According to rev-vdW-DF2, the (110) surface of CrFe2Al in P4/mmm (5.9 Å film) (remark: doubtful) has a work function of 5.07 eV.